Crystal, Symmetry, Method, Bulk modulus [GPa]
Ta3W8N18, Amm2, PBEsol, 279
Fe11O12, P-1, r2SCAN+U, 172
Sc6Ni16Si7 G-phase, -, r2SCAN, 176
K2Ag8MnAl5F28, P4/m, r2SCAN+rVV10, 62
K2MgAu9, Pmm2, r2SCAN, 83
Cs2(SH)(SeH), P4/m, r2SCAN+rVV10, 17
CdSc2S4, Fd-3m, r2SCAN, 77
HgSbTeF7, P-1, r2SCAN+rVV10, 16
ordered ZrNbSi2SbSe0.75S0.25, P4mm, r2SCAN, 125
Ag2HfS3, P31m, r2SCAN+rVV10, 79
Sc2ZrN3, Immm, r2SCAN, 231
Co2IrPd7, P4/mmm, r2SCAN, 196
Ca2La2MgC9, Pn-3m, r2SCAN, 103
Al6ON5Cl, Cc, r2SCAN+rVV10, 103
NaLiAc2O2Te2, P4/nmm, r2SCAN+rVV10, 52
W2Os5SiB2, P4/mbm, r2SCAN, 371